Simulation summary

TASK gives a Si dangling bond (backed by three O) near the interface of SiO2 on Si(001) (model 4) (3.8 Å into the amorphous SiO2 from interface 1) (remark: one site in one model; one charge is only metastable; the same calculation in HSE06 missed its lab check) an E(0/-1) − E$_V$, with E$_V$ of Si of 2.01 eV.

HISS gives an O vacancy near the interface of HfO2 on Si(001) (0.3 Å into the amorphous HfO2 from interface 1, the upper (001) face of Si against HfO2) (remark: one site in one model; one charge is only metastable; the defect moves or rebonds away from this site; a nearby site is lower; a lower structure may be missing; the same calculation in HSE06 missed its lab check) an E(+2/0) − E$_V$, with E$_V$ of Si of -0.05 eV.